Crystal; Case; Theory; Remark; O K-edge absorption cross section at the 1st of 3 peaks [Mb]; O K-edge absorption cross section at the 2nd of 3 peaks [Mb]; Peak absorption cross section σ_peak at the oxygen K edge (3rd peak out of 3) [Mb]
In-Ga-Zn oxide (amorphous, 10:1:1 metal atomic ratio); O atom (neighbours In at 2.12 Å (which has 6 O), In at 2.18 Å (6 O), In at 2.20 Å (6 O), In at 2.30 Å (6 O)), defect-free, quenched sample 7, 1 eV broadening, energy scale calibrated to ZnO's measured peak; LAK with a full core hole on r2SCAN geometries; "not checked against measurements; a learned potential made the glass"; 1.19; 0.85; 0.32